{"formula": "InAl4P4As", "sg": "Imm2", "case": "(010)-oriented surface, 7.9 Å thick layer", "xc": "HSEsol+SOC", "ionization potential [eV]": 5.59}
{"formula": "Cd2HgSSe2", "sg": "P3m1", "case": "(11-20)-oriented surface, 8.5 Å thick layer", "xc": "vdW-DF-cx", "ionization potential [eV]": 5.69}
{"formula": "Mg3Se2Te", "sg": "Cc", "case": "(010)-oriented surface, 13.0 Å thick layer", "xc": "MGGAC", "ionization potential [eV]": 6.71}
{"formula": "Ba2In2O5", "sg": "C2/m", "case": "(001)-oriented surface, 11.9 Å thick layer", "xc": "HISS", "ionization potential [eV]": 6.26}
{"formula": "Sn2Ge2S3Se5", "case": "two-dimensional (2D) nanosheet", "xc": "DFT (PBEsol)", "remark": "doubtful", "ionization potential [eV]": 6.02}
{"formula": "CdSnO3", "sg": "P21/m", "case": "(010)-oriented surface, 6.5 Å thick layer", "xc": "DFT (r2SCAN)", "ionization potential [eV]": 6.46}
{"formula": "Rb2MgCl2Br2", "sg": "I4/mmm", "case": "(100) surface, 12.5 Å film", "xc": "TASK", "ionization potential [eV]": 6.03}
{"formula": "Mg2HgZnSe4", "sg": "I-42m", "case": "(100)-oriented surface, 11.9 Å thick layer", "xc": "DFT (r2SCAN)", "ionization potential [eV]": 5.92}